Simulation summary

| Compound | Symmetry | Functional | Remark | Result |
|---|---|---|---|---|
| FeRh2Ga3 | P4/mmm | r2SCAN | - | elastic constant C33 338.4 GPa; elastic constant C44 103.5 GPa; Poisson's ratio (Hill average) 0.296; longitudinal speed of sound in a polycrystal 5.832 km/s; transverse speed of sound in a polycrystal 3.136 km/s; elastic Debye temperature 445.0 K |
| Pb3Cd2S2Te3 | Cm | PBEsol | doubtful: a label or description may not fit the structure that was computed | mean distance from the Cd site to its first shell of neighbours 2.802 Å |